formula & symmetry & system & theory & site spin magnetisation (Voronoi-cell integration) [electrons] \\
\hline
monoclinic HfO2 & P21/c & Ca on Hf's site next to N on O's site, charge +2, spin 1/2, on the O site with 3 Hf at a mean 2.08 Å, about C1 symmetry, nucleus: Hf with 7 O at 2.05 to 2.22 Å and 1 N at 2.60 Å, 2.6 Å from the atom with the most spin & DD-PBE0 on HSE06 geometries & 0.012 \\
4H-carborundum & P63mc & Cl_C-P_Si, 4H polytype, charge -1, spin 1/2, on the hexagonal site of C and the quasi-cubic site of Si, about C1 symmetry, nucleus: Si with 4 C at 1.88 to 1.90 Å, 2.67 Å from the atom with the most spin & r2SCAN on HSE06 geometries & 0.063 \\